Task: estimate the HSE06 result for a complex of a missing In atom and a Li atom occupying a Zn lattice site in Ga1 In1 O4 Zn1 in #10 (cation-ordered phase, lowest-total-energy configuration at each defect charge) (remark: the pair may not be bound; the supercell may bias an open shell's anisotropy; not checked against measurements).
Answer: sensitivity of the defect formation energy to biaxial tensile strain in the (001) plane, charge state -3, electron chemical potential at the VBM -95 meV/% and formation energy strain slope, uniaxial tension ∥ [100], q = -3, EF − E_VBM = 0 -11 meV/%

Task: estimate the DD-r2SCAN result for an oxygen divacancy in monoclinic HfO2 (most favourable atomic arrangement for each defect charge) (remark: the supercell may bias an open shell's anisotropy; not checked against measurements).
Answer: sensitivity of the defect formation energy to biaxial tensile strain in the (001) plane, charge state -1, electron chemical potential at the VBM -18 meV/% and formation energy strain slope, uniaxial tension ∥ [100], q = -1, EF − E_VBM = 0 -63 meV/%

Task: estimate the HSEsol result for a Li atom occupying an Al lattice site in alpha-Al2O3 (most favourable atomic arrangement for each defect charge) (remark: the supercell may bias an open shell's anisotropy; not checked against measurements).
Answer: sensitivity of the defect formation energy to biaxial tensile strain in the (001) plane, charge state -1, electron chemical potential at the VBM -184 meV/%, lowest slope of formation energy vs. tensile strain among defect orientations, uniaxial stress along [100], charge -1, Fermi level at the valence band maximum -68 meV/% and maximum strain derivative of the defect formation energy over orientations, uniaxial tension along [100], charge state -1, Fermi level at the VBM -61 meV/%

Task: estimate the HSE06 result for the Ta interstitial in β-Si3N4 in #176 (most favourable atomic arrangement for each defect charge) (remark: the supercell may bias an open shell's anisotropy; not checked against measurements).
Answer: sensitivity of the defect formation energy to biaxial tensile strain in the (001) plane, charge state +2, electron chemical potential at the VBM -120 meV/% and formation energy strain slope, uniaxial tension ∥ [100], q = +2, EF − E_VBM = 0 -34 meV/%

Task: estimate the r2SCAN result for a Ru atom occupying an In lattice site in c-In2O3 (most favourable atomic arrangement for each defect charge) (remark: the supercell may bias an open shell's anisotropy; not checked against measurements).
Answer: min. slope of formation energy vs. (001) biaxial tensile strain across orientational variants of the defect, q = +1, EF = VBM 42 meV/%, biaxial strain coefficient of the defect formation energy ((001) plane, tensile positive), highest value over all orientations, charge state +1, Fermi energy at the valence-band edge 70 meV/%, lowest slope of formation energy vs. tensile strain among defect orientations, uniaxial stress along [110], charge +1, Fermi level at the valence band maximum 16 meV/% and maximum strain derivative of the defect formation energy over orientations, uniaxial tension along [110], charge state +1, Fermi level at the VBM 29 meV/%

Q: What does HSEsol give for a zirconium–oxygen divacancy in ordered Hf0.5Zr0.5O2 in #7 (chemically ordered alloy, most stable configuration at every charge state) (remark: the supercell may bias an open shell's anisotropy; not checked against measurements)?
A: The sensitivity of the defect formation energy to biaxial tensile strain in the (001) plane, charge state -3, electron chemical potential at the VBM is -45 meV/% and the formation energy strain slope, uniaxial tension ∥ [100], q = -3, EF − E_VBM = 0 is 47 meV/%.

Q: What does r2SCAN give for a Re atom occupying a Zr lattice site in m-ZrO2 (most favourable atomic arrangement for each defect charge) (remark: the supercell may bias an open shell's anisotropy; not checked against measurements)?
A: The sensitivity of the defect formation energy to biaxial tensile strain in the (001) plane, charge state +2, electron chemical potential at the VBM is 151 meV/% and the formation energy strain slope, uniaxial tension ∥ [100], q = +2, EF − E_VBM = 0 is 98 meV/%.